DFT results

Calculations on CH3Cl (space group P21/c) (under 2 GPa) with rev-vdW-DF2 yield a frequency of the lowest Γ-point optical mode (negative values denote imaginary frequencies) of 49.41 cm-1. With HISS, we obtain for intermetallic Li7In (space group P-1) a frequency of the lowest Γ-point optical mode (negative values denote imaginary frequencies) of 84.55 cm-1. Calculations on Hf5Mo4Fe (space group P4/mmm) with SevenNet-l3i5 (machine-learned potential) yield a frequency of the lowest Γ-point optical mode (negative values denote imaginary frequencies) of 28.40 cm-1. Calculations on FeNi2 (space group P-3m1) with EAM (force field) yield a frequency of the lowest Γ-point optical mode (negative values denote imaginary frequencies) of 105.0 cm-1. Calculations on intermetallic UCoGa5 (space group P4/mmm) (+3% uniaxial deformation along [001]) with DFT-r2SCAN yield a frequency of the lowest Γ-point optical mode (negative values denote imaginary frequencies) of 101.8 cm-1. Calculations on GeSi5 (space group P-3m1) (-2% uniaxial deformation along [0001]) with GFN1-xTB (tight binding) yield a frequency of the lowest Γ-point optical mode (negative values denote imaginary frequencies) of 48.77 cm-1. With vdW-DF, we obtain for zirconium iron germanide (ZrFe2Ge) (space group Fm-3m) a frequency of the lowest Γ-point optical mode (negative values denote imaginary frequencies) of 190.1 cm-1. With DFT-r2SCAN, we obtain for intermetallic Mo3Co3Pt2 (space group Pmm2) a frequency of the lowest Γ-point optical mode (negative values denote imaginary frequencies) of 66.04 cm-1. Calculations on intermetallic Pt6Mn5Ru (space group C2/m) with MACE-MPA-0 (machine-learned potential) (remark: not the ground state) yield a frequency of the lowest Γ-point optical mode (negative values denote imaginary frequencies) of 55.37 cm-1. Calculations on Hg2PbSiP4 (space group I-4) with DFT-PBEsol yield a frequency of the lowest Γ-point optical mode (negative values denote imaginary frequencies) of 35.70 cm-1. With SevenNet-l3i5 (machine-learned potential), we obtain for hafnium titanium oxide (HfTi2O6) (space group C2/m) a frequency of the lowest Γ-point optical mode (negative values denote imaginary frequencies) of -96.64 cm-1. With SevenNet-l3i5 (machine-learned potential), we obtain for silver hafnium bromide (Ag3HfBr7) (space group Cm) a frequency of the lowest Γ-point optical mode (negative values denote imaginary frequencies) of -27.76 cm-1. Calculations on Sc3As2Te (space group P63/mmc) with PET-OMat-S (machine-learned potential) yield a frequency of the lowest Γ-point optical mode (negative values denote imaginary frequencies) of 56.82 cm-1. With SevenNet-0 (machine-learned potential), we obtain for BaHOI (space group P63mc) a frequency of the lowest Γ-point optical mode (negative values denote imaginary frequencies) of 22.52 cm-1. Calculations on indium nitride with DFT-r2SCAN yield a frequency of the lowest Γ-point optical mode (negative values denote imaginary frequencies) of 87.14 cm-1. With PET-OMAD-S (machine-learned potential), we obtain for tantalum zirconium tungsten carbide (TaZrW2C4) (space group P2/m) a frequency of the lowest Γ-point optical mode (negative values denote imaginary frequencies) of -123.2 cm-1. With MACE-MPA-0 (machine-learned potential), we obtain for tantalum titanium gallium carbide (Ta5TiGa2C2) (space group Amm2) a frequency of the lowest Γ-point optical mode (negative values denote imaginary frequencies) of 75.37 cm-1. Calculations on francium copper silver arsenide (Fr3CuAg2As2) (space group C2/m) with DFT-PBEsol yield a frequency of the lowest Γ-point optical mode (negative values denote imaginary frequencies) of 29.56 cm-1. Calculations on intermetallic Co2NiSn (space group P4/mmm) with DFT-r2SCAN (remark: doubtful: it relaxed to a cell whose proportions differ from the given one's by over 8%) yield a frequency of the lowest Γ-point optical mode (negative values denote imaginary frequencies) of 128.9 cm-1. Calculations on intermetallic TaW2Ru (space group Fm-3m) with PET-MAD-S 1.6 (machine-learned potential) yield a frequency of the lowest Γ-point optical mode (negative values denote imaginary frequencies) of 144.3 cm-1. Calculations on Cs4NaLiB2P4 (space group Cm) with SevenNet-l3i5 (machine-learned potential) yield a frequency of the lowest Γ-point optical mode (negative values denote imaginary frequencies) of 26.19 cm-1. With PET-OMAD-S (machine-learned potential), we obtain for In3Ga2BP6 (space group P3m1) a frequency of the lowest Γ-point optical mode (negative values denote imaginary frequencies) of 36.63 cm-1. With r2SCAN+rVV10, we obtain for C12O12Ru4S4 (space group I-43m) (under 4.5 GPa) a frequency of the lowest Γ-point optical mode (negative values denote imaginary frequencies) of 87.21 cm-1. With DFT-HSE06, we obtain for intermetallic V2Ir (space group I4/mmm) a frequency of the lowest Γ-point optical mode (negative values denote imaginary frequencies) of 188.2 cm-1. Calculations on molybdenum manganese gallium carbide (Mo3MnGa2C2) (space group P3m1) with PET-OMat-S (machine-learned potential) yield a frequency of the lowest Γ-point optical mode (negative values denote imaginary frequencies) of 77.26 cm-1. Calculations on barium silver copper selenide (BaAgCuSe2) (space group Cmme) with SevenNet-l3i5+D3(BJ) (machine-learned potential) yield a frequency of the lowest Γ-point optical mode (negative values denote imaginary frequencies) of -27.63 cm-1. With DFT-PBEsol, we obtain for TaAu5 (space group P4/mmm) a frequency of the lowest Γ-point optical mode (negative values denote imaginary frequencies) of 43.63 cm-1. Calculations on ZrTiNi2Si2 (space group P-4m2) with SevenNet-l3i5 (machine-learned potential) yield a frequency of the lowest Γ-point optical mode (negative values denote imaginary frequencies) of 124.6 cm-1. With PET-OMAD-S (machine-learned potential), we obtain for intermetallic Nb5Pd (space group P4/mmm) a frequency of the lowest Γ-point optical mode (negative values denote imaginary frequencies) of 65.58 cm-1. Calculations on MgNb2Pt9 (space group P4/mmm) with DFT-PBEsol yield a frequency of the lowest Γ-point optical mode (negative values denote imaginary frequencies) of 64.47 cm-1. Calculations on lanthanum manganese antimonide (LaMnSb2) (space group P4/nmm) with PET-OMat-S (machine-learned potential) yield a frequency of the lowest Γ-point optical mode (negative values denote imaginary frequencies) of 57.07 cm-1. With MACE-MPA-0 (machine-learned potential), we obtain for intermetallic Mo4Rh8Co3Ir (space group Cm) a frequency of the lowest Γ-point optical mode (negative values denote imaginary frequencies) of 100.1 cm-1.